First-principles data

formula; symmetry; system; theory; remark; result
Ti-Mo-Co-Au compound TiMoCoAu; No. 99; (001)-plane biaxial strain: -1.6%; PET-OMAD-S (machine-learned potential); -; "strain energy 6.940 meV per atom; average in-plane stress (tensile positive) -4.697 GPa"
Sn2ZrPtS4Se4; -; freestanding sheet, +3% in-plane uniaxial strain perpendicular to the shortest lattice vector; PET-MAD-S 1.6 (machine-learned potential); -; "strain energy 7.065 meV per atom; in-plane uniaxial stress (+ tensile, − compressive) 1.867 N/m"
indium aluminum nitride (In3AlN4); No. 6; (100)-plane biaxial strain: -0.75%; GFN1-xTB (tight binding); -; "strain energy 0.849 meV per atom; average in-plane stress (tensile positive) -1.148 GPa"
La-Mn-Ga compound LaMnGa2; No. 123; (001)-plane biaxial strain: -2.4%; MACE-MPA-0 (machine-learned potential); -; "strain energy 6.119 meV per atom; average in-plane stress (tensile positive) -1.919 GPa"
Ga3AlSb4; P3m1; +2.25% shear strain between [1-100] and [11-20]; DFT (r2SCAN); -; "strain energy 1.592 meV per atom; shear stress τ 0.782 GPa"
Au-Cu-Ga compound AuCu9Ga2; No. 156; (0001)-plane biaxial strain: -1.6%; DFT (PBE); doubtful; strain energy 4.093 meV per atom
Na-Y-Zn-In compound NaY2Zn8In; No. 25; +0.8% axial strain in the [001] direction; CHGNet 0.3.0 (machine-learned potential); -; "strain energy 0.118 meV per atom; axial stress under uniaxial loading (tensile positive) 0.228 GPa"
PbSn4Te5; I4/mmm; +3% biaxial strain in the (100) plane, other dimensions held; rSCAN; -; "strain energy 17.62 meV per atom; average in-plane stress (tensile positive) 2.645 GPa"
Os4GeSi3; No. 146; (11-20)-plane biaxial strain: -1.5%; DFT (PBEsol); -; "strain energy 8.367 meV per atom; average in-plane stress (tensile positive) -6.528 GPa"
CsGeI2Br; No. 47; (001)-plane biaxial strain: +0.8%; DFT (PBEsol); -; "strain energy 0.627 meV per atom; average in-plane stress (tensile positive) 0.351 GPa"
scandium indium aluminum nitride (ScInAl2N4); No. 10; under biaxial strain of +2% in the (001) plane, other dimensions fixed; DFT (PBE); -; "strain energy 12.79 meV per atom; average in-plane stress (tensile positive) 9.719 GPa"
Ni8GeSi7; No. 8; (001)-plane biaxial strain: -0.8%; GFN1-xTB (tight binding); doubtful: it relaxed to a cell whose proportions differ from the given one's by over 8%; "strain energy 0.049 meV per atom; average in-plane stress (tensile positive) -0.547 GPa"